Calculated properties

Formula; Space group; Case; Method; Remark; Result
strontium platinum oxide Sr3Pt2O7; C2/m, No. 12; -; MACE-MPA-0 (machine-learned potential); -; lowest optical phonon at the zone centre (negative if imaginary) -115.6 cm⁻¹
ordered W0.75Mo0.25O3; Pmm2, No. 25; biaxially strained by -1.6% in the (001) plane; PBE; -; "longest distance from W to its first shell of neighbours 1.895 Å; strain normal to the (001) plane 2.306 %"
AsIn3PSb; Imm2, No. 44; biaxially strained by +0.75% in the (001) plane; TPSS; -; "energy relative to the unstrained cell 0.533 meV/atom; mean in-plane stress, positive in tension 0.487 GPa"
GaCrO3; R3c; -; PBE+U; -; volume 10.2 Å³ per atom
hcp tin; -; -; SevenNet-0 (machine-learned potential); -; energy relative to the diamond structure 21.53 meV/atom
cadmium indium selenide (CdIn2Se4); Aem2, No. 39; -; PBE+D3(BJ); doubtful: it includes the strain energy of another functional's geometry; energy relative to the I-42m order 11.46 meV/atom
Fe5Rh4Ni; P4/m; -; MACE-MPA-0 (machine-learned potential); without LO-TO splitting; highest zone-center phonon 234 cm⁻¹
fcc scandium dihydride; -; -; r²SCAN; without LO-TO splitting; highest zone-center phonon 1228 cm⁻¹